First-principles data

## CaCoFeF6 [P4_2nm]
r2SCAN+U results
atomic volume: 13.2 Å³ per atom

## Y3Au4Sn2Si2 [Immm]
r²SCAN results
d_NN(Si–Si): 2.40 angstrom
minimum Au–Si interatomic distance: 2.42 angstrom
minimum Au–Sn interatomic distance: 2.82 angstrom
minimum Y–Au interatomic distance: 3.09 angstrom
minimum Y–Si interatomic distance: 3.09 angstrom

## CaMg7Cu5 [Imm2]
r²SCAN results
real part of the dielectric constant at a wavelength of 633 nm: -17
imaginary dielectric function ε_2(633 nm): 7.8

## La6As3PS2 [C2/m]
r2SCAN+rVV10 results
450 nm reflectance: 29 %
550 nm reflectance: 29 %
633 nm reflectance: 27 %
650 nm reflectance: 26 %

## LaPr2N3 [Immm]
r²SCAN results
atomic volume: 18.0 Å³ per atom

## monoclinic Sm2O3
r²SCAN results
electron effective mass at 15° from [10−1]: 0.76 m_e
electron effective mass at 12° from [101]: 1.6 m_e
m_e*[010]: 2.4 m_e

## ScO [Fm-3m]
r²SCAN results
3d-projected electron count per Sc site in the occupied bands: 1.7
Sc 3d-band center vs. E_F (occupied states): -3.98 eV
2p-projected electron count per O site in the occupied bands: 5.0
O 2p-band center vs. E_F (occupied states): -7.47 eV

## BaAu2GeSeS3 [P1]
r2SCAN + SOC results
hole-band spin splitting: 27 meV
valence-band spin-splitting constant: 0.27 eV Å
spin-splitting energy ΔE (CB): 6 meV
conduction-band spin-splitting coefficient α: 0.26 eV Å

## CuAuZn3 [Cmcm]
r²SCAN results
imaginary part of the interband dielectric function at 3 eV: 9.3
imaginary part of the interband dielectric function at 5 eV: 4.4

## wurtzite InBi
r2SCAN+rVV10 results
imaginary part of the interband dielectric function at 3 eV: 15
imaginary part of the interband dielectric function at 5 eV: 8.0

## C18H9Cl2N3O3 [P-1]
r2SCAN+rVV10 results
calculated minimum direct band gap: 3.13 eV

## CsBaCr3F12 [C2/c]
r2SCAN+U results
5p-projected electron count per Cs site in the occupied bands: 6.0
cesium 5p band centre (filled states only, valence band top at zero): -5.97 eV
5p-projected electron count per Ba site in the occupied bands: 6.0
barium 5p band centre (filled states only, valence band top at zero): -10.27 eV
3d-projected electron count per Cr site in the occupied bands: 3.8
chromium 3d band centre (filled states only, valence band top at zero): -2.23 eV

## Ac2CoSnO6 [C2/m]
r2SCAN+U results
E above hull: 0.0 meV atom⁻¹
ρ_calc: 8.86 g/cc
formation energy with SOC: -2.775 eV atom⁻¹

## C6H5AgN2O2S [P2_1/c]
r2SCAN+rVV10 results
in-plane effective electron mass m*_e,∥: 8.7 m_e
density-of-states mass of conduction electrons: 12 m_e
electron effective density of states (Nc) at 300 K: 1.1e+21 per cm³
gap to the next-higher conduction band: 0.00 eV
valence-band hole effective mass: 4.7 m_e
in-plane effective mass of holes: 3.9 m_e

## MoPt4Cu [C2/m]
r²SCAN results
mean interband ε″ (800–2500 nm): 66

## EuSeO3 [Pnma]
r²SCAN results
density-of-states mass of conduction electrons: 5.4 m_e
electron effective density of states (Nc) at 300 K: 3.2e+20 per cm³
energy difference from the first conduction band to the next with the same spin: 0.00 eV
opposite-spin CB edge relative to the overall CB minimum: 0.07 eV
valence-band hole effective mass: 42 m_e
hole density-of-states effective mass: 22 m_e